Computed values

crystal & symmetry & system & theory & remark & result & experiment \\
\hline
ordered Mg0.2Zn0.8O & Imm2 & Va_Zn[0] defect (site 2 of 2), 30-atom cell, from the pure elements & LAK & doubtful: it includes the strain energy of another functional's geometry & E_form 6.3 eV & - \\
ZnGeN2 (zinc germanium nitride) & R-3m & (10-10) face, 5.1 Å film & HSE06+D3(BJ) & - & calculated band gap 0.0 eV & bulk ZnGeN2 (Pna21): band gap 3.2 eV \\
WC-type CrC & P-6m2 & (11-20) surface, 4.0 Å film & DFT-PBEsol & doubtful & mean nearest-neighbour distance 1.915 Å; geometric slab thickness excluding atomic radii 2.462 Å; minimum distance between any two atoms 1.876 Å & - \\
TiO (titanium monoxide) & - & thin (11-20)-oriented layer, about 8 Å thick, with Co for the outermost Ti & DFT-PBEsol & - & density of states within about 0.2 eV of the Fermi energy 0.433 states/eV per atom; spin polarization P close to the Fermi level -35.81 %; maximum site-projected spin moment 1.409 μB & - \\